{"compound": "zircon-type ZrSiO₄", "system": "P dopant on a Si site complexed with an Y dopant on a Zr site, charge +1, spin 1/2, about Cs symmetry, nucleus: Y with 8 O at 2.20 to 2.50 Å, part of the defect, 2.5 Å from the atom with the most spin", "method": "DD-PBE0 on HSE06 geometries", "remark": "the isotropic part lacks core polarization", "⁸⁹Y isotropic hyperfine coupling constant [MHz]": 2.53, "A_dip(⁸⁹Y) (A∥ = A_iso + 2A_dip) [MHz]": 0.04}
{"compound": "gaseous PH(NH2)", "system": "name: amidohydridophosphorus", "method": "binary-encounter-Bethe (BEB) theory on G0W0 levels//ωB97X-D3(BJ)", "remark": "not checked against measurements; a structure keeps a stray imaginary mode", "kiz (Maxwellian, Te = 2 eV) [m³/s]": 4.9e-16, "kiz (Maxwellian, Te = 3 eV) [m³/s]": 2.8e-15, "kiz (Maxwellian, Te = 5 eV) [m³/s]": 1.4e-14, "kiz (Maxwellian, Te = 10 eV) [m³/s]": 6e-14}